crystal  space group  case  functional  remark  result
nickel silicide Ni3Si  No. 221  Ru impurity, element-rich limits at μi = μi(pure element) or where a vacancy formation energy reaches zero, other compounds neglected  optB86b-vdW on r2SCAN geometries  the same calculation in r2SCAN missed its lab check; this route is in doubt  activation energy for Ni-vacancy-mediated diffusion at equilibrium under Ni-rich conditions, referenced to the most stable site 2.56 eV; equilibrium activation energy Q for diffusion via Ni vacancies in the Si-rich limit, measured from its lowest-energy site 1.95 eV
Ni2Al3 intermetallic  No. 164  Ir impurity, element-rich limits at μi = μi(pure element) or where a vacancy formation energy reaches zero, other compounds neglected  r2SCAN meta-GGA  this method missed its lab check  activation energy for Ni-vacancy-mediated diffusion at equilibrium under Ni-rich conditions, referenced to the most stable site 5.19 eV; equilibrium activation energy Q for diffusion via Ni vacancies in the Al-rich limit, measured from its lowest-energy site 3.59 eV
Ni2Si  Pnma  dissolved Hf, rich limits set by the pure elements or spontaneous vacancies, ignoring other compounds  PBEsol on r2SCAN geometries  the same calculation in r2SCAN missed its lab check  activation energy for Ni-vacancy-mediated diffusion at equilibrium under Ni-rich conditions, referenced to the most stable site 4.44 eV; equilibrium activation energy Q for diffusion via Ni vacancies in the Si-rich limit, measured from its lowest-energy site 1.80 eV